First-principles data

SCAN predicts that tetragonal MnPt6In (No. 123) has a density of states within about 0.2 eV of the Fermi level of 0.709 states/eV per atom, a spin polarisation near the Fermi level of 19.57 % and a largest spin moment on one atom of 3.997 μB.

GGA-PBEsol predicts that monoclinic K2NbCl2Br4 (No. 12) has a density of states within about 0.2 eV of the Fermi level of 1.006 states/eV per atom.

vdW-DF2 predicts that orthorhombic Co3Cu3Sb2 (No. 38) has a density of states within about 0.2 eV of the Fermi level of 0.885 states/eV per atom, a spin polarisation near the Fermi level of -38.99 % and a largest spin moment on one atom of 1.039 μB.

WC gives Ag5Si (P-62m) a density of states within about 0.2 eV of the Fermi level of 0.348 states/eV per atom.

HSE gives MoCr3Al2C2 (P3m1) (+0.5% biaxial strain in the (10-10) plane) a density of states within about 0.2 eV of the Fermi level of 0.333 states/eV per atom, an energy relative to the unstrained cell of 0.782 meV/atom and a mean in-plane stress, positive in tension of 2.332 GPa.

mBEEF gives tetragonal Li8Pb (No. 139) (on the lattice of Li8Ge) a density of states within about 0.2 eV of the Fermi level of 0.365 states/eV per atom.

DFT-LDA predicts that orthorhombic Co5Ni3 (No. 65) has a density of states within about 0.2 eV of the Fermi level of 1.149 states/eV per atom, a spin polarisation near the Fermi level of -70.05 % and a largest spin moment on one atom of 1.589 μB.

r2SCAN+rVV10 gives orthorhombic AuPd4In (No. 65) a density of states within about 0.2 eV of the Fermi level of 0.378 states/eV per atom.

r²SCAN predicts that orthorhombic IrNi5CuAu (No. 71) has a density of states within about 0.2 eV of the Fermi level of 0.897 states/eV per atom, a spin polarisation near the Fermi level of -52.97 % and a largest spin moment on one atom of 0.753 μB.

MS1 gives trigonal Hf2TaS2Se4 (No. 156) a density of states within about 0.2 eV of the Fermi level of 0.291 states/eV per atom.

GGA-PBEsol gives tetragonal TaMn2Ga (No. 123) a density of states within about 0.2 eV of the Fermi level of 0.657 states/eV per atom, a mean Fermi velocity of 2.528 10⁵ m/s, a spin polarisation near the Fermi level of -63.92 %, a shear modulus (Hill average) of 100.1 GPa, a Young's modulus (Hill average) of 259.7 GPa and an elastic constant C11 of 348.2 GPa.

r2SCAN+rVV10 gives bcc Nb (+1.6% biaxial strain in the (110) plane, other dimensions held) a density of states within about 0.2 eV of the Fermi level of 1.515 states/eV per atom, a mean Fermi velocity of 5.608 10⁵ m/s, an energy relative to the unstrained cell of 10.78 meV/atom and a mean in-plane stress, positive in tension of 5.793 GPa.

HSE gives monoclinic Ba3Cu2P4 (No. 12) (remark: doubtful) a density of states within about 0.2 eV of the Fermi level of 0.305 states/eV per atom.

r²SCAN gives hexagonal PdPtGe (No. 186) (+2.4% biaxial strain in the (0001) plane, other dimensions held) a density of states within about 0.2 eV of the Fermi level of 0.341 states/eV per atom, an energy relative to the unstrained cell of 22.41 meV/atom and a mean in-plane stress, positive in tension of 8.838 GPa.

r²SCAN predicts that trigonal TiW3C2N2 (No. 156) has a density of states within about 0.2 eV of the Fermi level of 0.288 states/eV per atom, a spin polarisation near the Fermi level of -10.12 % and a largest spin moment on one atom of 0.481 μB.

TASK predicts that CrNi3 (Pmmm) (+1.5% biaxial strain in the (001) plane) has a density of states within about 0.2 eV of the Fermi level of 1.323 states/eV per atom, a mean Fermi velocity of 1.885 10⁵ m/s, a spin polarisation near the Fermi level of 17.24 % and a largest spin moment on one atom of 2.887 μB.